Simulation summary

sodium cadmium indium sulfide (NaCd₂InS₄) (space group I4̄2m), (100) surface, film 12.1 angstroms in thickness by r2SCAN+SOC (remark: doubtful: it includes the strain energy of another functional's geometry) → γ_surf 0.61 J/m2
rubidium hafnium telluride (Rb₄HfTe₄) (space group I4̄2m), (110) surface, film 5.2 angstroms in thickness by DFT-r2SCAN → calculated smallest direct gap 2.495 eV
Mn-Pt-Fe-Co compound MnPt₄Fe₂Co₃ (space group P2/m) by rev-vdW-DF2 → net spin moment 1.54 μ_B/atom
A15 Mo₃Sn, sodium incorporated on the tin sublattice (NaSn), 1 out of 8 by vdW-DF3-opt1 → density of electronic states g(E) within roughly 0.4 eV on either side of the Fermi level 0.574 states/eV per atom
Sr2Cu4SnGe3 (space group P-4m2), neutral Sn vacancy, 40-atom cell, from the pure elements by DFT-r2SCAN → energy of formation 1.14 eV
titanium niobium gallium carbide (Ti₂Nb₂GaC₃) (space group P6₃/mmc) by BEEF-vdW (remark: doubtful: it includes the strain energy of another functional's geometry) → formation enthalpy -0.72 eV per atom
MgPb2SSe2 (space group Imm2), (010) surface, 8.8 Å film by DFT-r2SCAN → ionization energy 4.39 eV
In2B2As3Sb (space group Cm) by EV93 → density of electronic states g(E) within roughly 0.2 eV on either side of the Fermi level 0.111 states/eV per atom
Cd2SnSiAs4 (space group I-4), (100) surface, 12.0 Å film by DFT-r2SCAN → ionization energy 4.96 eV
Zr-Nb-Ga compound ZrNbGa (space group P4/nmm), (100) surface, film 9.6 angstroms in thickness by DFT-HSE06 (remark: doubtful: it includes the strain energy of another functional's geometry) → γ_surf 2.26 J/m2
Au-Ag-Sn compound Au₄AgSn (space group C2/m) by DFT-PBEsol → formation enthalpy -0.07 eV per atom
Al (space group I4/mmm), Bi substituting for Al, 1 in 36 by DFT-HSE06 → density of electronic states g(E) within roughly 0.4 eV on either side of the Fermi level 0.352 states/eV per atom
Ti-Ru-Rh-Al compound TiRuRhAl (space group F4̄3m), (110) surface, film 10.6 angstroms in thickness by DFT-PBEsol → density of electronic states g(E) within roughly 0.2 eV on either side of the Fermi level 0.515 states/eV per atom
Ag3Cu2NiSn2 (space group P-4m2) by DFT-HSE06 → density of electronic states g(E) within roughly 0.4 eV on either side of the Fermi level 0.260 states/eV per atom
TlSnCl3 (space group R3c), neutral Tl vacancy, 30-atom cell by DFT-r2SCAN (remark: doubtful: it relaxed to a cell whose proportions differ from the given one's by over 8%) → total spin magnetic moment of the cell 0.778 μB, max. atomic spin moment ms 0.183 μB
europium ruthenium arsenide (EuRu₂As₂) (space group I4/mmm), (101) surface, film 11.6 angstroms in thickness by DFT-HSE06 → calculated E_gap 0.00 eV